According to rev-vdW-DF2//r2SCAN+rVV10, the reaction O-H* + ZrCp(NMe2)3 → O-Zr(C5H5)(NMe2)2* + HNMe2 (ZrCp(NMe2)3 = (cyclopentadienyl)tris(dimethylamido)zirconium) at a full inhibitor layer of aniline (bound by aniline + OH* → C6H6N* + H2O; 4.2 per nm²) on amorphous HfO2 with 6.7 OH per nm² (1.19 nm² cell) (remark: not checked against measurements; a surface atom is drawn up, over an unknown barrier; one patch of a glass that a learned potential made) has a ΔE<sub>r</sub> for forming the adsorbed products from the non-interacting reactants of 1.23 eV and an overall energy change of reaction from isolated reactants to isolated products of 0.79 eV. At the r2SCAN+rVV10 level, bis(dimethylamino)dimethylsilane adsorbed on bare TaN(100) (cubic, distorted) (1.54 nm² supercell) (remark: a structure isn't fully relaxed; the ideal slab's distortion is peculiar to this cell) shows an adsorption-induced change in cell dipole moment, positive with the positive end outward of 0.47 e Å, a ΔWF upon adsorption of -0.58 eV, a ZPE correction to E<sub>ads</sub> of 0.11 eV and a harmonic adsorption entropy at 250 °C and 1 bar of -269 J/(mol K). According to transition-state theory on rev-vdW-DF2//r2SCAN+rVV10, the reaction MoCl5 → MoCl4* + Cl* on bare copper(100) (supercell area 1.01 nm², p<sub>gas</sub> = 10 Pa) (remark: this method missed its lab check on sticking probabilities; the product can fall back, so it assumes a further step that takes 1 s; the saddle may be that of another motion) has a lg(r<sub>net</sub> / s⁻¹) per site, competing pathways excluded, T = 150 °C of 3.2, a lg(r<sub>net</sub> / s⁻¹) per site, competing pathways excluded, T = 250 °C of 2.6, a lg(r<sub>net</sub> / s⁻¹) per site, competing pathways excluded, T = 350 °C of 2.3 and a lg(r<sub>net</sub> / s⁻¹) per site, competing pathways excluded, T = 450 °C of 2.0. According to transition-state theory on rev-vdW-DF2//r2SCAN+rVV10, MoF6 adsorbed on a full inhibitor layer of aniline (bound by aniline → C6H6N* + ½ H2; 2.7 per nm²) on bare W(110) (1.48 nm² cell, gas at 10 Pa) (remark: not checked against measurements; with estimated vibrations) has a log₁₀ of the equilibrium fractional surface coverage of the undissociated molecule at 400 °C, reactions excluded of -0.1. At the transition-state theory on r2SCAN+rVV10 level, the reaction MoO2Cl2 → MoO2Cl2* (between the inhibitors) at a full inhibitor layer of butylsilane (bound by SiH3(nBu) → SiC4H11* + ½ H2; 5.6 per nm²) on clean TiN (100) facet (supercell area 1.78 nm², p<sub>gas</sub> = 10 Pa) (remark: not checked against measurements; from a constrained structure, not a true saddle; the reference layer relaxed to a lower form; the top may be a constrained point on the way into the layer; with estimated vibrations) shows an Arrhenius activation energy for reaction from the adsorbed state (400 °C) of 3.02 eV, a log10 A (s⁻¹), reaction from the adsorbed state, 400 °C of 12.2, a log10 k<sub>fwd</sub> (k<sub>fwd</sub> in s⁻¹, adsorbed reactant) at 400 °C of -10.5, a log10 k<sub>r</sub> (reverse reaction, k<sub>r</sub> in s⁻¹) at 400 °C of -37.3 and a log10 of the reaction probability at 400 °C of -25.7. At the transition-state theory on optB88-vdW//r2SCAN+rVV10 level, bis(cyclopentadienyl)cobalt adsorbed on a full inhibitor layer of (dimethylamino)trimethylsilane (bound by SiMe3(NMe2) → SiC5H14N* + ½ H2; 1.9 per nm²), less one molecule per cell, on bare ruthenium(0001) (1.57 nm² supercell) (remark: not checked against measurements; with estimated vibrations) shows a molecular desorption activation energy from the local Arrhenius slope at 250 °C of 1.40 eV, a log10 of the first-order rate constant for molecular desorption in s⁻¹ at 150 °C of 1.1, a log10 of the first-order rate constant for molecular desorption in s⁻¹ at 250 °C of 4.3 and a log10 of the first-order rate constant for molecular desorption in s⁻¹ at 350 °C of 6.5. According to transition-state theory on optB88-vdW//r2SCAN+rVV10, the reaction Mo(CO)6 → Mo(CO)5* + CO* at a full inhibitor layer of bis(dimethylamino)dimethylsilane (bound by SiMe2(NMe2)2 → SiC6H17N2* + ½ H2; 2.0 per nm²) on bare molybdenum(110) (supercell area 1.54 nm², p<sub>gas</sub> = 10 Pa) (remark: not checked against measurements; from a constrained structure, not a true saddle; the inhibitors move aside, over an unknown barrier; the top may be a constrained point on the way into the layer; with estimated vibrations) has a lg(r<sub>net</sub> / s⁻¹) per site, competing pathways excluded, T = 150 °C of -4.8, a lg(r<sub>net</sub> / s⁻¹) per site, competing pathways excluded, T = 250 °C of -4.5 and a lg(r<sub>net</sub> / s⁻¹) per site, competing pathways excluded, T = 350 °C of -4.3. According to transition-state theory on HSE06-D3(BJ)//r2SCAN+rVV10, the reaction O-H* + MoO2(acac)2 → O-MoO(OH)(acac)2* (MoO2(acac)2 = bis(acetylacetonato)dioxomolybdenum) on hydroxylated monoclinic ZrO2(-111), with 4.5 bridging OH per nm² (1.33 nm² cell, gas at 10 Pa) (remark: r2SCAN+rVV10 missed its lab check on sticking probabilities; crowded by its periodic images; includes a rearrangement of the surface; with estimated vibrations) has a log10 k<sub>fwd</sub> (k<sub>fwd</sub> in s⁻¹, adsorbed reactant) at 250 °C of -1.3. At the r2SCAN+rVV10 level, MoCl5 adsorbed on a full inhibitor layer of (dimethylamino)trimethylsilane (bound by SiMe3(NMe2) + H* → SiC3H9* + C2H7N; 3.3 per nm²), less one molecule per cell, on Si0.5Ge0.5(100), with OH on each dimer's Si and H on its Ge, on alternate sides of the row (1.22 nm² cell) (remark: an electron may have moved between the precursor and the surface; one random arrangement of the alloy) shows a shortest distance from the molecule's Cl to the surface's H of 2.13 angstrom and an elevation of the precursor's Mo above the highest non-hydrogen atom of the undisturbed layer of 0.5 angstrom. At the transition-state theory on optB88-vdW//r2SCAN+rVV10 level, the reaction MoCl5 → MoCl4* + Cl* at a full inhibitor layer of ethanol (bound by EtOH + OH* → C2H5O* + H2O; 3.4 per nm²) on model native oxide of W: a-WO<sub>3</sub>, 4.1 OH nm⁻² (supercell area 1.46 nm², p<sub>gas</sub> = 10 Pa) (remark: not checked against measurements; one patch of a glass that a learned potential made; the product can fall back, so it assumes a further step that takes 1 s; with estimated vibrations) shows a lg(r<sub>net</sub> / s⁻¹) per site, competing pathways excluded, T = 250 °C of -2.3, a lg(r<sub>net</sub> / s⁻¹) per site, competing pathways excluded, T = 400 °C of -4.8 and a lg(r<sub>net</sub> / s⁻¹) per site, competing pathways excluded, T = 550 °C of -6.4. According to transition-state theory on r2SCAN+rVV10, tetrakis(tert-butoxo)hafnium adsorbed on a-Si<sub>2</sub>N<sub>2</sub>O with NH<sub>2</sub>, OH and NH surface densities of 1.7, 3.4 and 3.4 nm⁻² (1.18 nm² supercell) (remark: not checked against measurements; a lower, reacted state exists; crowded by its periodic images; one patch of a glass that a learned potential made; the slab has a lower form) has a molecular desorption activation energy from the local Arrhenius slope at 250 °C of 1.23 eV, a base-10 logarithm of the Arrhenius A factor for non-dissociative desorption in s⁻¹ at 250 °C of 22.6, a log10 of the first-order rate constant for molecular desorption in s⁻¹ at 150 °C of 7.9, a log10 of the first-order rate constant for molecular desorption in s⁻¹ at 250 °C of 10.7 and a log10 of the first-order rate constant for molecular desorption in s⁻¹ at 350 °C of 12.6. According to r2SCAN+rVV10, the reaction O-H* + Hf(MeCp)2Me(OMe) → O-Hf(MeCp)2Me* + MeOH (Hf(MeCp)2Me(OMe) = methoxo(methyl)bis(methylcyclopentadienyl)hafnium) on OH-terminated 4H-SiC(0001) (one OH per surface Si atom) (0.98 nm² supercell) (remark: not checked against measurements; on the hexagonally stacked one of this polytype's two terraces; the gaseous product is hardly bound there) has a ΔE<sub>r</sub> for forming the adsorbed products from the non-interacting reactants of 0.76 eV. According to transition-state theory on rev-vdW-DF2//r2SCAN+rVV10, the reaction Ru(chd)(CO)2* + H2 → RuH(chd)(CO)2* + H* (with that H on an atom that held the fragment) on amorphous MoO3 with 4.1 OH per nm² (a model of molybdenum's native oxide), carrying the product of Ru(chd)(CO)3 → Ru(chd)(CO)2* + CO (1.46 nm² cell, gas at 10 Pa) (remark: not checked against measurements; a spin crossing wasn't calculated; one patch of a glass that a learned potential made; the precursor's own reaction is doubtful; the product can fall back, so it assumes a further step that takes 1 s) has a lg(r<sub>net</sub> / s⁻¹) per site, competing pathways excluded, T = 150 °C of -8.0, a lg(r<sub>net</sub> / s⁻¹) per site, competing pathways excluded, T = 250 °C of -7.8, a lg(r<sub>net</sub> / s⁻¹) per site, competing pathways excluded, T = 350 °C of -8.2 and a lg(r<sub>net</sub> / s⁻¹) per site, competing pathways excluded, T = 450 °C of -8.4. At the RPBE//r2SCAN+rVV10 level, tetrakis(dimethylamido)hafnium adsorbed on clean TiC (100) facet (1.21 nm² supercell) (remark: not checked against measurements) shows a molecular adsorption energy (negative if bound) of 0.76 eV. According to transition-state theory on r2SCAN+rVV10, the reaction MoF6 → MoF5* + F* on CoSi<sub>2</sub>(111) (bare, Si-Co-Si termination) (supercell area 1.10 nm², p<sub>gas</sub> = 10 Pa) (remark: this method missed its lab check on sticking probabilities; a higher saddle may lie on the way; a lower path may exist; a structure isn't fully relaxed; includes a rearrangement of the surface; other bonds change too; the adsorbed molecule has a nearly broken bond; the saddle covers only part of the step; the saddle may be that of another motion) has an Arrhenius activation energy for reaction from the adsorbed state (250 °C) of 0.64 eV, a log10 A (s⁻¹), reaction from the adsorbed state, 250 °C of 13.0, a log10 k<sub>fwd</sub> (k<sub>fwd</sub> in s⁻¹, adsorbed reactant) at 250 °C of 6.8 and a log10(forward TOF / s⁻¹) at 250 °C, without the back reaction of 4.2. According to r2SCAN+rVV10, the reaction O-H* + MoO2Cl2 → O-MoO2Cl* + HCl at a full inhibitor layer of butylsilane (bound by SiH3(nBu) + H* → SiC4H11* + H2; 2.7 per nm²), less one molecule per cell, on a-Al<sub>2</sub>O<sub>3</sub> slab with 7.2 surface OH per nm² (1.11 nm² supercell) (remark: not checked against measurements; one patch of a glass that a learned potential made; the slab has a lower form) has a ΔE<sub>r</sub> for forming the adsorbed products from the non-interacting reactants of -0.59 eV. At the transition-state theory on optB88-vdW//r2SCAN+rVV10 (no better than guessing on published processes) level, the initial uptake of bis(ethylcyclopentadienyl)ruthenium with no inhibitor on bare Ru(10-10) versus methylated amorphous SiO<sub>2</sub> (a model of SiOCH), with 2.8 Si-CH<sub>3</sub> and 1.4 OH per nm² (partial pressure of the precursor: 10 Pa) (remark: r2SCAN+rVV10 missed its lab check on sticking probabilities; first steps on ideal surfaces, not a film's selectivity; one patch of a glass that a learned potential made; the limits are for a further step that takes 1 s or no time; the slab may have a lower form; this approach missed its lab check on selectivity; uptake on Ru(10-10) may be too high; uptake on SiOCH may be too high) shows a lower bound on log10 of the ratio of uptake rates, Ru(10-10) to SiOCH, at 150 °C of 14.4 and an orders of magnitude by which uptake on Ru(10-10) is faster than on SiOCH at 150 °C, upper limit of 18.1. At the r2SCAN+rVV10 level, H2 adsorbed on amorphous Si3N4 with 4.3 NH2 and 4.3 NH per nm², carrying the product of Ru(PhEt)(Et-chd) → Ru(PhEt)* + Et-chd (1.16 nm² cell) (remark: includes a rearrangement of the surface; one patch of a glass that a learned potential made; the precursor's own reaction is doubtful; the reference surface relaxed to a lower form; the slab has a lower form) shows a shortest distance from the molecule's H to the surface's N of 2.90 angstrom and a net charge of the adsorbed molecule by Bader charge analysis of -0.01 e. According to r2SCAN+rVV10, the reaction Ru(EtCp)2 → C14H17Ru* + H* (by C-H scission, and then H2O leaves to the gas; Ru(EtCp)2 = bis(ethylcyclopentadienyl)ruthenium) at a full inhibitor layer of (dimethylamino)trimethylsilane (bound by SiMe3(NMe2) + H* → SiC3H9* + C2H7N; 2.8 per nm²), less one molecule per cell, on wurtzite CoO(0001) with 5.7 bridging OH per nm² (a model of native cobalt oxide) (1.40 nm² supercell) has a r‡(H–O) for the reacting atoms of 1.22 angstrom, a r‡(C–Co) for the reacting atoms of 2.14 angstrom, a r‡(C–H) for the reacting atoms of 1.42 angstrom and a r‡(O–Co) for the reacting atoms of 2.79 angstrom. At the r2SCAN+rVV10 level, the reaction C3H9Si* + HNMe2 → C5H15NSi + H* (HNMe2 = dimethylamine) at a full inhibitor layer of (dimethylamino)trimethylsilane (bound by SiMe3(NMe2) + H* → SiC3H9* + C2H7N; 0.7 per nm²) on methylated a-SiO<sub>2</sub> slab modeling SiOCH, bearing 2.8 Si-CH<sub>3</sub> groups and 1.4 OH groups per nm² (1.45 nm² supercell) (remark: this method missed its lab check on layers' densities and losses; one patch of a glass that a learned potential made; the slab may have a lower form) shows a ΔE<sub>r</sub> for forming the adsorbed products from the non-interacting reactants of 0.23 eV, an overall energy change of reaction from isolated reactants to isolated products of 1.01 eV and an energy required to desorb the gaseous product of 0.77 eV. At the transition-state theory on rev-vdW-DF2//r2SCAN+rVV10 level, the reaction [C5H14NSi]* + MoO2Cl2 → Cl* + [C5H14NSi]MoO2Cl* at a full inhibitor layer of (dimethylamino)trimethylsilane (bound by SiMe3(NMe2) → SiC5H14N* + ½ H2; 1.9 per nm²) on bare iridium(111) (supercell area 1.59 nm², p<sub>gas</sub> = 10 Pa) (remark: not checked against measurements; an unconfirmed saddle; with estimated vibrations) shows a log10 k<sub>fwd</sub> (k<sub>fwd</sub> in s⁻¹, adsorbed reactant) at 400 °C of 5.8.